First-principles data

ZrIr4Hg (F-43m, cubic) by PET-OMat-S (machine-learned potential) (remark: without LO-TO splitting) → ω_max(Γ) 254 cm-1